Zn(NO3)2·2H2O (P21/c, #14) was studied in r²SCAN+rVV10 (remark: without LO-TO splitting), where its highest zone-center phonon frequency equals 3625 cm-1.
Within DFT (r2SCAN), ThCu2 (P6/mmm) (remark: without LO-TO splitting) is found to have a highest zone-center phonon frequency of 193 cm-1.
B3 Cr5 (I4/mcm, #140) was studied in DFT (r2SCAN) (remark: without LO-TO splitting), where its highest zone-center phonon frequency equals 759 cm-1.
Cu3Ag (P4/nmm) was studied in DFT (r2SCAN) (remark: without LO-TO splitting), where its highest zone-center phonon frequency equals 244 cm-1.
Al16 Hf6 Pd7 (Fm-3m, #225) was studied in DFT (r2SCAN) (remark: without LO-TO splitting), where its highest zone-center phonon frequency equals 388 cm-1.
Within DFT (r2SCAN), α-KYW2O8 (remark: without LO-TO splitting) is found to have a highest zone-center phonon frequency of 940 cm-1.
O1 Sn1 (Pca21, #29) was studied in r²SCAN+rVV10 (remark: without LO-TO splitting), where its highest zone-center phonon frequency equals 534 cm-1.
Within r²SCAN+U, La4FeGa3O12 (P-1) (remark: without LO-TO splitting) is found to have a highest zone-center phonon frequency of 699 cm-1.